DFT results

| formula | symmetry | functional | remark | E_form [eV atom⁻¹] |
|---|---|---|---|---|
| Sn2IrCd | Cmcm | r2SCAN | - | -0.17 |
| Sn4Ge10SiC | P1 | HSE06 | doubtful: it includes the strain energy of another functional's geometry | 0.19 |
| MoNb2Ta3 | Cmmm | PBEsol | - | -0.07 |
| V5Pd | C2/m | WC | doubtful: it includes the strain energy of another functional's geometry | -0.13 |
| Zr10MoW | P-1 | PBEsol | - | 0.03 |
| Zr2NbCo4Ge4 | Imm2 | HSE06 | - | -0.40 |
| Cd2ZnMg3S3Se3 | Cm | HSE06 | - | -1.14 |
| Zn3CuPd2Hf3 | P-62m | TM | doubtful: it includes the strain energy of another functional's geometry | -0.42 |
| SnPd2Ca2Ge3 | Cm | r2SCAN | - | -0.63 |
| ScFeRuCP | Cmc21 | r2SCAN | - | -0.64 |
| Ti4InSbN2 | P-6m2 | PBEsol | - | -1.19 |
| RaFAt | P4/nmm | PET-MAD-S 1.6 (machine-learned potential) | - | -3.09 |